First-principles data

Task: estimate the DFT-HSE06 result for orthorhombic V2K2HCl5 (space group Amm2).
Answer: calculated Eg^dir 4.32 eV